First-principles data

According to r2SCAN+rVV10, one NO molecule in densified non-crystalline SiO2 (at one cell's bottleneck, in a ring of 8 Si and 8 O atoms, centred 2.05 Å from the nearest atom of the undisturbed glass, closest contact O to O 2.46 Å, at the transition state) (remark: the glass is a bond-switching model; the search can miss sites where the gas takes an electron or reacts) has a Bader charge of the molecule of -0.06 e, a share of the free molecule's spin that stays on it of 0.94, a bond length in the molecule of 1.163 Å, a largest displacement of an atom of the glass of 0.52 Å and a strain energy of the glass of 0.69 eV.